We ran HISS on C_Al in wurtzite aluminum nitride (net magnetization 1 μB (q = -2), 0 μB (q = -3), metastable geometry for q = -3) (remark: it has rearranged away from the named sites; one charge is never the lowest (negative U); such values missed their lab check) and found that its Franck-Condon photoionization energy for electron release from charge -3 is 2.38 eV and its vertical emission energy for radiative hole capture at charge state -3 is 4.24 eV. When Al_Hf in HZO (No. 7) (μ_tot(q = +1) = 2 μB, μ_tot(q = 0) = 1 μB) is calculated with DFT-HSE06 (remark: the same atoms are lower as another defect; the host also self-traps holes; such energies were too low in their lab check), the vertical photoionization energy for hole emission from charge state +1 is 2.06 eV.